Simulation summary

Compound  Symmetry  System  Method  Remark  Result
VWFe₂  P4/mmm  (110) facet, 7.8 Å film  r2SCAN  doubtful: it includes the strain energy of another functional's geometry  surface energy per unit area 3.22 J m-2
MnPtF₆  R3̄  (101̄0) facet, 6.0 Å film  r2SCAN  not the ground state  mean nearest-neighbor separation 1.905 Å; slab thickness between the outermost nuclei 6.800 Å; minimum interatomic distance 1.723 Å
Mo₂PtC  P3̄m1  B_C, 1 in 9  r2SCAN  -  substitutional energy -0.13 eV
MgScNiCu  F4̄3m  (110) facet, 8.8 Å film  r2SCAN+rVV10  -  surface energy per unit area 1.51 J m-2
Rb₂TeO₂F₄  I4/m  (101) facet, 10.2 Å film  HSE06  -  calculated band gap 5.47 eV
Ca₃Pt₄Si₂  C2/m  (010) facet, 6.4 Å film  rMS-RPBEl  -  E_vac − E_F 3.10 eV
Tl5Te3  I4/mcm  Se substituting for Te (10-fold site), 1 in 12  LDA  doubtful: it includes the strain energy of another functional's geometry  substitutional energy -0.02 eV
AgAlO₂  Pna2₁  Co_Al, 1 in 8  r2SCAN  -  substitutional energy 5.79 eV
M-GdTaO₄  -  -  TASK  -  maximum spin magnetic moment on a single atom 6.750 μ_B
AgCu₃  R3̄m  (112̄0) facet, 4.0 Å film  AM05  -  E_vac − E_F 4.19 eV
ilmenite-type CaSnO₃  -  Na_Ca, 1 in 8  optB88-vdW  doubtful: it includes the strain energy of another functional's geometry  substitutional energy 5.18 eV
Ca₄Cu₃Al  Pmm2  Ag_Cu (site 1 of 3), 1 in 12  r2SCAN+SOC  -  DOS near E_F (about ±0.4 eV) 0.627 states/eV per atom
ScZrRh₂  Fm3̄m  Hf_Zr, 1 in 8  PBEsol  -  DOS near E_F (about ±0.4 eV) 0.756 states/eV per atom
HfPd2Cu  P4/mmm  (110) surface, 7.1 Å film  HSE06  doubtful: it includes the strain energy of another functional's geometry  surface energy per unit area 1.51 J m-2
ordered Mg₀.₂₅Cd₀.₅Hg₀.₂₅S  I4̄2m  Br_S, 1 in 16  PET-OMat-S (machine-learned potential)  -  substitutional energy -0.09 eV
LaZnPS  R3̄m  neutral Zn_La, 32-atom cell  HSE06  -  calculated largest energy gap near the Fermi level 1.002 eV; calculated electronic gap between occupied and empty levels 0.000 eV